Simulation summary

In1 Te8 Ti4 (R3m)
functional: r2SCAN+rVV10 shifted to the HSE06 gap
refractive index at long wavelengths: 4.10
electronic permittivity: 16.8
refractive index at 589 nm: 3.46
birefringence at long wavelengths: 0.151
birefringence at 589 nm: 0.060
onset of direct absorption at 1 per μm: 0.77 eV

Br9 Cd2 Mg1 Rb3 (P-3m1)
functional: r2SCAN+rVV10 shifted to the HSE06 gap
refractive index at long wavelengths: 1.85
electronic permittivity: 3.42
refractive index at 589 nm: 1.91
birefringence at long wavelengths: 0.001
birefringence at 589 nm: 0.003
onset of direct absorption at 1 per μm: 3.06 eV

C10H16N4O2 (P-1)
functional: r2SCAN+rVV10 shifted to the HSE06 gap
refractive index at long wavelengths: 1.68
electronic permittivity: 2.84
refractive index at 589 nm: 1.71
birefringence at long wavelengths: 0.248
birefringence at 589 nm: 0.277
Abbe number: 37

Br4 Y1 (C2/m)
functional: r2SCAN+rVV10 shifted to the HSE06 gap
refractive index at long wavelengths: 1.75
electronic permittivity: 3.07
refractive index at 589 nm: 1.79
birefringence at long wavelengths: 0.145
birefringence at 589 nm: 0.168
Abbe number: 25

K2CuFeCl6 (Fm-3m)
functional: r2SCAN+U shifted to the HSE06 gap
refractive index at long wavelengths: 2.40
electronic permittivity: 5.76
refractive index at 589 nm: 4.34
onset of direct absorption at 1 per μm: 1.93 eV
computed onset above band gap: 0.33 eV
onset of direct absorption at 10 per μm: 1.97 eV

CdGe3Br8 (R-3m)
functional: r2SCAN+rVV10 shifted to the HSE06 gap
refractive index at long wavelengths: 2.32
electronic permittivity: 5.37
refractive index at 589 nm: 2.45
birefringence at long wavelengths: 0.078
birefringence at 589 nm: 0.094
Abbe number: 13

F3 Sn1 (P4_2/mcm)
functional: r2SCAN shifted to the HSE06 gap
refractive index at long wavelengths: 1.69
electronic permittivity: 2.86
refractive index at 589 nm: 1.73
birefringence at long wavelengths: 0.015
birefringence at 589 nm: 0.015
Abbe number: 25

K3ReClF6 (P4/mbm)
functional: r2SCAN shifted to the HSE06 gap
refractive index at long wavelengths: 1.51
electronic permittivity: 2.29
refractive index at 589 nm: 1.52
birefringence at long wavelengths: 0.015
birefringence at 589 nm: 0.015
Abbe number: 68

H3 O6 V2 (P-1)
functional: r2SCAN+U shifted to the HSE06 gap
refractive index at long wavelengths: 2.16
electronic permittivity: 4.67
refractive index at 589 nm: 1.77
birefringence at long wavelengths: 0.326
birefringence at 589 nm: 0.721
onset of direct absorption at 1 per μm: 1.50 eV

Au1 Rb1 Se2 (P4/mbm)
functional: r2SCAN+rVV10 shifted to the HSE06 gap
refractive index at long wavelengths: 2.69
electronic permittivity: 7.22
refractive index at 589 nm: 3.33
birefringence at long wavelengths: 0.783
birefringence at 589 nm: 1.422
onset of direct absorption at 1 per μm: 2.19 eV

Ba1 F2 I1 Na1 (P4mm)
functional: r2SCAN+rVV10 shifted to the HSE06 gap
refractive index at long wavelengths: 1.65
electronic permittivity: 2.73
refractive index at 589 nm: 1.68
birefringence at long wavelengths: 0.032
birefringence at 589 nm: 0.037
Abbe number: 35

Ca3 Hf3 N8 W1 (R-3m)
functional: r2SCAN shifted to the HSE06 gap
refractive index at long wavelengths: 2.80
electronic permittivity: 7.85
refractive index at 589 nm: 3.23
birefringence at long wavelengths: 0.305
birefringence at 589 nm: 0.449
onset of direct absorption at 1 per μm: 2.04 eV

Bi2 Co1 Ir1 Zr2 (Pm)
functional: r2SCAN shifted to the HSE06 gap
refractive index at long wavelengths: 4.17
electronic permittivity: 17.4
refractive index at 589 nm: 5.56
birefringence at long wavelengths: 0.016
birefringence at 589 nm: 0.108
onset of direct absorption at 1 per μm: 1.53 eV

C2H5N3S2 (P2_1)
functional: r2SCAN+rVV10 shifted to the HSE06 gap
refractive index at long wavelengths: 1.97
electronic permittivity: 3.89
refractive index at 589 nm: 2.06
birefringence at long wavelengths: 0.448
birefringence at 589 nm: 0.549
Abbe number: 13

Na3 Nd1 Se6 Tm2 (C2/m)
functional: r2SCAN+rVV10 shifted to the HSE06 gap
refractive index at long wavelengths: 2.37
electronic permittivity: 5.61
refractive index at 589 nm: 2.52
birefringence at long wavelengths: 0.135
birefringence at 589 nm: 0.183
Abbe number: 11

Cl9 Cu1 Mg2 Rb3 (C2/m)
functional: r2SCAN+rVV10 shifted to the HSE06 gap
refractive index at long wavelengths: 1.74
electronic permittivity: 3.02
refractive index at 589 nm: 1.80
birefringence at long wavelengths: 0.052
birefringence at 589 nm: 0.078
onset of direct absorption at 1 per μm: 2.71 eV

ZnUO4 (Cmmm)
functional: r2SCAN shifted to the HSE06 gap + SOC
refractive index at long wavelengths: 2.17
electronic permittivity: 4.69
refractive index at 589 nm: 2.24
birefringence at long wavelengths: 0.233
birefringence at 589 nm: 0.264
Abbe number: 21

Ag1 Au1 S4 Y2 (P-6m2)
functional: r2SCAN+rVV10 shifted to the HSE06 gap
refractive index at long wavelengths: 2.30
electronic permittivity: 5.30
refractive index at 589 nm: 2.43
birefringence at long wavelengths: 0.237
birefringence at 589 nm: 0.270
Abbe number: 14

C1 Er2 F2 (P-3m1)
functional: r2SCAN shifted to the HSE06 gap
refractive index at long wavelengths: 2.45
electronic permittivity: 6.02
refractive index at 589 nm: 2.94
birefringence at long wavelengths: 0.248
birefringence at 589 nm: 0.692
onset of direct absorption at 1 per μm: 2.20 eV

C8H20AgBiI5N (P-1)
functional: r2SCAN+rVV10 shifted to the HSE06 gap
refractive index at long wavelengths: 2.04
electronic permittivity: 4.16
refractive index at 589 nm: 2.16
birefringence at long wavelengths: 0.037
birefringence at 589 nm: 0.057
Abbe number: 11

CoPS (P213)
functional: r2SCAN shifted to the HSE06 gap
refractive index at long wavelengths: 3.81
electronic permittivity: 14.5
refractive index at 589 nm: 4.49
onset of direct absorption at 1 per μm: 2.46 eV
computed onset above band gap: 0.39 eV
onset of direct absorption at 10 per μm: 2.66 eV

TiOF2 (P4/mmm)
functional: r2SCAN shifted to the HSE06 gap
refractive index at long wavelengths: 1.89
electronic permittivity: 3.59
refractive index at 589 nm: 1.98
birefringence at long wavelengths: 0.744
birefringence at 589 nm: 0.878
onset of direct absorption at 1 per μm: 4.02 eV

Sr2Hf3O8 (C2/m)
functional: r2SCAN shifted to the HSE06 gap
refractive index at long wavelengths: 1.86
electronic permittivity: 3.48
refractive index at 589 nm: 1.89
birefringence at long wavelengths: 0.073
birefringence at 589 nm: 0.079
Abbe number: 47

Cu3 La4 Mo1 O12 (P2_1/m)
functional: r2SCAN shifted to the HSE06 gap
refractive index at long wavelengths: 2.05
electronic permittivity: 4.19
refractive index at 589 nm: 2.13
birefringence at long wavelengths: 0.038
birefringence at 589 nm: 0.061
Abbe number: 15

As1 Cr2 O6 Tc1 (P1)
functional: r2SCAN+U shifted to the HSE06 gap
refractive index at long wavelengths: 2.53
electronic permittivity: 6.38
refractive index at 589 nm: 3.01
birefringence at long wavelengths: 0.200
birefringence at 589 nm: 0.529
onset of direct absorption at 1 per μm: 2.04 eV

In1 S4 U1 (P2/m)
functional: r2SCAN+rVV10 shifted to the HSE06 gap
refractive index at long wavelengths: 2.56
electronic permittivity: 6.53
refractive index at 589 nm: 2.75
birefringence at long wavelengths: 0.294
birefringence at 589 nm: 0.366
onset of direct absorption at 1 per μm: 2.84 eV

CdSn2O2Br2 (C2/m)
functional: r2SCAN+rVV10 shifted to the HSE06 gap
refractive index at long wavelengths: 2.25
electronic permittivity: 5.04
refractive index at 589 nm: 2.37
birefringence at long wavelengths: 0.152
birefringence at 589 nm: 0.215
Abbe number: 12

Cu1 K1 O9 P3 (P1)
functional: r2SCAN shifted to the HSE06 gap
refractive index at long wavelengths: 1.50
electronic permittivity: 2.25
refractive index at 589 nm: 1.51
birefringence at long wavelengths: 0.041
birefringence at 589 nm: 0.045
Abbe number: 74

C16H11CdIN2O (P-1)
functional: r2SCAN+rVV10 shifted to the HSE06 gap
refractive index at long wavelengths: 1.99
electronic permittivity: 3.96
refractive index at 589 nm: 2.21
birefringence at long wavelengths: 0.645
birefringence at 589 nm: 1.011
onset of direct absorption at 1 per μm: 2.43 eV

C6H11NO3S (C2)
functional: r2SCAN+rVV10 shifted to the HSE06 gap
refractive index at long wavelengths: 1.62
electronic permittivity: 2.62
refractive index at 589 nm: 1.63
birefringence at long wavelengths: 0.088
birefringence at 589 nm: 0.094
Abbe number: 54

Pb1 S1 (I4/mmm)
functional: r2SCAN shifted to the HSE06 gap + SOC
refractive index at long wavelengths: 3.37
electronic permittivity: 11.4
refractive index at 589 nm: 4.10
birefringence at long wavelengths: 0.635
birefringence at 589 nm: 1.060
onset of direct absorption at 1 per μm: 1.63 eV
observed: Pb1 S1 (Fm-3m): refractive index = 4.3 (at 632 nm, 298 K); Pb1 S1 (NaCl type, Fm-3m): electronic permittivity = 18.4 (77 K)

Fe1 O6 Rb1 Te1 (P312)
functional: r2SCAN+U shifted to the HSE06 gap
refractive index at long wavelengths: 2.14
electronic permittivity: 4.60
refractive index at 589 nm: 2.38
birefringence at long wavelengths: 0.268
birefringence at 589 nm: 0.414
onset of direct absorption at 1 per μm: 2.74 eV